Calculated properties

Q: What does r2SCAN give for F_O-Ge_Y in cubic O₃Y₂ (charge state 0, at the Y site with 6 O neighbors at 2.28 Å) (remark: such values missed their lab check, which had only other elements)?
A: The Y 3d initial-state CLS (binding-energy scale, perfect-crystal reference) of one atom at a distance of 2.8 Å from the defect centre is 0.12 eV, the Y 3d initial-state CLS (binding-energy scale, perfect-crystal reference) of one atom at a distance of 2.9 Å from the defect centre is 0.03 eV, the Y 3d initial-state CLS (binding-energy scale, perfect-crystal reference) of one atom at a distance of 3.1 Å from the defect centre is 0.19 eV, the Y 3d initial-state CLS (binding-energy scale, perfect-crystal reference) of one atom at a distance of 4.3 Å from the defect centre is -0.20 eV, the yttrium 3d initial-state core-level shift (CLS) in binding energy with respect to the pristine crystal, for the one atom with the lower value among 2 inequivalent types 4.5 Å from the center of the defect is -0.18 eV and the Y 3d BE(defective) − BE(pristine), initial state only, 2-atom mean for the higher-valued of 2 kinds of site at 4.5 Å from the defect centre is 0.04 eV.